First-principles data

With HSE06, we obtain for RbK2ScV2O8 [P-3m1, trigonal] a calculated Eg (direct) of 4.80 eV.
With HSE06, we obtain for Rb2PrCl5 [Pnma, orthorhombic] (remark: 4f levels left out) a calculated Eg (direct) of 6.16 eV.
With HSE06, we obtain for MgCdSe2 [P-4m2, tetragonal] a calculated Eg (direct) of 2.49 eV.
Calculations on Mg2Ga2SeS4 [P3m1] with HSE06 yield a calculated Eg (direct) of 2.29 eV.
Calculations on sodalite-type Sr4Al6O12S with HSE06 yield a calculated Eg (direct) of 4.45 eV and a calculated band gap with SOC of 4.44 eV.
Calculations on Ba3Sb2S7 [P1, triclinic] with HSE06 yield a calculated Eg (direct) of 2.43 eV and a calculated band gap with SOC of 2.35 eV.
Calculations on MgZnSi2As4 [I-4] with r2SCANh yield a calculated Eg (direct) of 1.93 eV, a volumetric mass density of 4.14 g/cm3 and a decomposition energy ΔEd (compound minus competing phases) of 13 meV/atom.
Calculations on KScSe4 [P4/nbm, tetragonal] with HSE06 yield a calculated Eg (direct) of 1.66 eV and a calculated band gap with SOC of 0.89 eV.
Calculations on Cs2SeS [P31m, trigonal] with r²SCAN yield a calculated Eg (direct) of 1.70 eV.
With HSE06, we obtain for MgVO3 [Cmcm, orthorhombic] a calculated Eg (direct) of 4.14 eV.
With HSE06, we obtain for BaGa2SiSe6 [P1, triclinic] a calculated Eg (direct) of 3.29 eV and a calculated band gap with SOC of 3.07 eV. Experimentally, BaGa2SiSe6 (trigonal, R3) has a band gap of 2.88 eV.
Calculations on BaRh2Si9 [C2/c, monoclinic] with HSEsol yield a calculated Eg (direct) of 0.56 eV, a calculated band gap with SOC of 0.35 eV, a volumetric mass density of 4.90 g/cm3 and a decomposition energy ΔEd (compound minus competing phases) of -24 meV/atom.
With r2SCAN0, we obtain for SrZr7SbO16 [P1] a calculated Eg (direct) of 3.51 eV, a volumetric mass density of 5.74 g/cm3 and a decomposition energy ΔEd (compound minus competing phases) of 107 meV/atom.
Calculations on K5AuP2 [P63/mmc, hexagonal] with HSE06 yield a calculated Eg (direct) of 1.30 eV and a calculated band gap with SOC of 1.24 eV.
Calculations on zinc thiogallate [P-42m, tetragonal] with HSE06 yield a calculated Eg (direct) of 3.17 eV and a calculated band gap with SOC of 3.14 eV.
With HSE06, we obtain for Cu2CdGeTe3Se [Cm] a calculated Eg (direct) of 0.73 eV, a calculated band gap with SOC of 0.56 eV, a volumetric mass density of 5.85 g/cm3 and a decomposition energy ΔEd (compound minus competing phases) of 10 meV/atom.
With HSEsol, we obtain for In2Se2S [I41md] a calculated Eg (direct) of 2.30 eV, a calculated band gap with SOC of 2.23 eV, a volumetric mass density of 4.23 g/cm3 and a decomposition energy ΔEd (compound minus competing phases) of 51 meV/atom.
With HSE06, we obtain for Zn2SnGeN4 [Pmn21, orthorhombic] a calculated Eg (direct) of 1.98 eV and a volumetric mass density of 6.36 g/cm3.
Calculations on Na3Mg2SbS6 [C2/m, monoclinic] with HSE06 yield a calculated Eg (direct) of 2.11 eV and a calculated band gap with SOC of 2.00 eV.
With HSE06, we obtain for Cu2CdGeSe2S2 [C2, monoclinic] a calculated Eg (direct) of 1.20 eV and a calculated band gap with SOC of 1.17 eV.
Calculations on chalcopyrite lithium indium telluride [I-42d, tetragonal] with HSE06 yield a calculated Eg (direct) of 2.30 eV and a calculated band gap with SOC of 2.01 eV. As measured, it has a band gap of 1.5 eV (tetragonal, direct).
With HSE06, we obtain for CsLaZnTe3 [Cmcm, orthorhombic] a calculated Eg (direct) of 2.29 eV. As measured, it has a band gap of 2.12 eV (orthorhombic, approximate).
Calculations on AgGa2AsSe2 [I-4m2] with HSE06 yield a calculated Eg (direct) of 0.87 eV and a calculated band gap with SOC of 0.78 eV.
With HSE06, we obtain for BaTi3Nb4O17 [Cmcm, orthorhombic] a calculated Eg (direct) of 3.99 eV.